Compound & Space group & Functional & Result \\
\hline
SrYZn4 & P6/mmm & r2SCAN & V$_{zz}$ at the Zn nucleus 7.36 ×10²¹ V/m²; η of the EFG at Zn 0.00; magnitude of e²qQ/h at the Zn site 21.7 MHz; highest nuclear quadrupole resonance frequency of zinc 6.52 MHz \\
albertiniite (FeSO$_3$·3H$_2$O) & - & r²SCAN+U+rVV10 & V$_{zz}$ at the Fe nucleus 18.1 ×10²¹ V/m²; η of the EFG at Fe 0.44; V$_{zz}$ at the S nucleus -20.7 ×10²¹ V/m²; η of the EFG at S 0.05; magnitude of e²qQ/h at the S site 34.7 MHz; highest nuclear quadrupole resonance frequency of sulfur 17.4 MHz \\
rubidium 2-thiobarbiturate (RbC$_4$O$_2$N$_2$H$_3$S) & C2/m & r2SCAN & V$_{zz}$ at the Rb nucleus -4.01 ×10²¹ V/m²; η of the EFG at Rb 0.64; magnitude of e²qQ/h at the Rb site 12.9 MHz; highest nuclear quadrupole resonance frequency of rubidium 6.90 MHz; V$_{zz}$ at the O nucleus -12.1 ×10²¹ V/m²; η of the EFG at O 0.94 \\
PbH2F6 & C2/c & r²SCAN+rVV10 & V$_{zz}$ at the Pb nucleus -20.5 ×10²¹ V/m²; η of the EFG at Pb 0.26; V$_{zz}$ at the H nucleus 2.85 ×10²¹ V/m²; η of the EFG at H 0.04; magnitude of e²qQ/h at the H site 0.197 MHz; highest nuclear quadrupole resonance frequency of hydrogen 0.150 MHz \\
TiNbMn2 & P4/mmm & r2SCAN & V$_{zz}$ at the Ti nucleus 0.02 ×10²¹ V/m²; V$_{zz}$ at the Nb nucleus -0.14 ×10²¹ V/m²; η of the EFG at Nb 0.00; magnitude of e²qQ/h at the Nb site 1.08 MHz; highest nuclear quadrupole resonance frequency of niobium 0.181 MHz; V$_{zz}$ at the Mn nucleus -0.44 ×10²¹ V/m² \\
MgBiRbSe$_3$ & P2$_1$/m & r²SCAN+rVV10 & V$_{zz}$ at the Rb nucleus -1.38 ×10²¹ V/m²; η of the EFG at Rb 0.56; magnitude of e²qQ/h at the Rb site 4.47 MHz; highest nuclear quadrupole resonance frequency of rubidium 2.35 MHz; V$_{zz}$ at the Bi nucleus -12.8 ×10²¹ V/m²; η of the EFG at Bi 0.17 \\
Fr3GaO3 & C2/m & r²SCAN+rVV10 & V$_{zz}$ at the Ga nucleus 8.34 ×10²¹ V/m²; η of the EFG at Ga 0.17; magnitude of e²qQ/h at the Ga site 34.5 MHz; highest nuclear quadrupole resonance frequency of gallium 17.3 MHz \\
YLiCl$_4$ & I4$_1$/a & r2SCAN & V$_{zz}$ at the Cl nucleus -6.55 ×10²¹ V/m²; η of the EFG at Cl 0.58; magnitude of e²qQ/h at the Cl site 12.9 MHz; highest nuclear quadrupole resonance frequency of chlorine 6.82 MHz \\
AlNiDy$_3$S$_7$ & P6$_3$ & r2SCAN & V$_{zz}$ at the Ni nucleus 1.10 ×10²¹ V/m²; η of the EFG at Ni 0.00; magnitude of e²qQ/h at the Ni site 4.31 MHz; highest nuclear quadrupole resonance frequency of nickel 2.15 MHz; V$_{zz}$ at the Al nucleus -0.189 ×10²¹ V/m²; η of the EFG at Al 0.00 \\
AgCuBa$_2$P$_2$ & P-6m2 & r²SCAN+rVV10 & V$_{zz}$ at the Ba nucleus -5.94 ×10²¹ V/m²; η of the EFG at Ba 0.00; magnitude of e²qQ/h at the Ba site 33.9 MHz; highest nuclear quadrupole resonance frequency of barium 17.0 MHz; V$_{zz}$ at the Cu nucleus 10.8 ×10²¹ V/m²; η of the EFG at Cu 0.00 \\
CrPbF$_5$ & C2/c & r²SCAN+U & V$_{zz}$ at the Pb nucleus -11.7 ×10²¹ V/m²; η of the EFG at Pb 0.87; V$_{zz}$ at the Cr nucleus -5.24 ×10²¹ V/m²; η of the EFG at Cr 0.86; magnitude of e²qQ/h at the Cr site 19.0 MHz; highest nuclear quadrupole resonance frequency of chromium 10.6 MHz \\
CsSb$_4$Cl$_{13}$ & I-4 & r²SCAN+rVV10 & V$_{zz}$ at the Cs nucleus -6.21 ×10²¹ V/m²; η of the EFG at Cs 0.00; magnitude of e²qQ/h at the Cs site 0.515 MHz; highest nuclear quadrupole resonance frequency of cesium 0.110 MHz; V$_{zz}$ at the Sb nucleus -24.4 ×10²¹ V/m²; η of the EFG at Sb 0.21 \\